Simulation summary

Formula, Case, Functional, Remark, Result
"MFM capacitor at V = 0 (film: Pca21 Hf0.5Zr0.5O2 (001), both electrodes: IrO2 (100) with O termination)", "8 cation planes thick, ordered alloy, rutile IrO2 strained to fit the film, abrupt single-domain model, polarization counted from cubic fluorite, with 1/2 O removed for each outermost cation at its top interface", PBEsol on r2SCAN+rVV10 geometries, not checked against measurements; an electrode reconstructed, interface-averaged electron Schottky barrier in the up-polarized state minus that in the down-polarized state 0.72 eV; energy per unit area for upward polarization relative to downward 0.15 J m-2
wurtzite Al0.67Sc0.33N(0001) capacitor with short-circuited Pt(111) electrodes, "8 cation planes thick, ordered alloy with zigzag chains of the rarer cation, fcc Pt strained to fit the film, abrupt single-domain model, with 1 N removed and 1 O added for each outermost cation at its top interface", r2SCAN+rVV10, "not checked against measurements; a band edge is near the Fermi level in r2SCAN+rVV10, so carriers may spill into the film", interface-averaged electron Schottky barrier in the up-polarized state minus that in the down-polarized state -1.27 eV
shorted capacitor of wurtzite Al0.67Sc0.33N (0001) on Pt(111) and under W-ended WN(0001), "8 cation planes thick, ordered alloy with zigzag chains of the rarer cation, fcc Pt and NiAs-type WN strained to fit the film, abrupt single-domain model", PBEsol on r2SCAN+rVV10 geometries, not checked against measurements, interface-averaged electron Schottky barrier in the up-polarized state minus that in the down-polarized state 0.12 eV; energy per unit area for upward polarization relative to downward 2.09 J m-2